rev-vdW-DF2 predicts that the reaction CH3C(CH3)OH* → CH3C(CH2)OH* + H* on Cu(111) (remark: not checked against measurements) has a reaction energy relative to isolated adsorbed species, without coadsorbate interactions of -0.23 eV.